DFT results

bilayer of α-In2Se3 (fourfold side down) in AbBcA CbBaC stacking, stacking written from the bottom layer up, anion sites capitalized by HSE06-D3(BJ) on r2SCAN+rVV10 geometries (remark: not checked against measurements; a layer's own planes slip at some shifts, so it may keep its form only by symmetry; sensitive to the layer spacing, which this method didn't relax) -> energy relative to AbBcA BaAcB stacking -0.98 meV per unit cell
As in place of one Ti atom 0.2 Å below the TiN(100) surface, structural relaxation displaces arsenic from the site by rev-vdW-DF2 (remark: this method missed its lab check on pure metals; run without spin, though it may be magnetic) -> formation energy of substitutional As at the Ti site relative to AsH3(g) − 3/2 H2(g) and Ti(s) 3.54 eV, segregation energy E_seg with respect to the same type of site at a depth of 4.2 Å (negative if this site is favoured) -2.45 eV